Simulation summary

formula; symmetry; case; theory; result
Cu2CdSiTeSe3; Cm; neutral Cu vacancy, Cu-rich; r²SCAN; defect formation energy 0.12 eV
TiZr2N; Immm; (103) surface; r²SCAN; ΔE_ads of undissociated H2O at the r²SCAN level -0.77 eV
UNaF6; Fm-3m; (100) surface; r²SCAN+rVV10; γ_surf 0.15 J m⁻²
BeCN2; I-4m2; interstitial Co; the study of a defect (r²SCAN, against HSE06's band edges); "mid-gap defect formation energy in the most favourable chemical-potential limit 3.59 eV; energy to form the interstitial from its elemental reservoir at a mid-gap Fermi level 3.59 eV"
In2Sc4O9; P-3c1; -; HSE06; "calculated minimum vertical gap between the valence and conduction bands 5.52 eV; calculated band-gap energy (incl. SOC) 5.36 eV"
TiHf2O6; P21/c; -; r²SCAN+rVV10; K0 136 GPa
Hf3Mo2Ge3; P63/mcm; -; r²SCAN; E_form -0.58 eV/atom
VLiSiO4; Cmcm; (112) surface; r²SCAN+U; anion-site hydrogen adsorption energy ΔE_ads -0.22 eV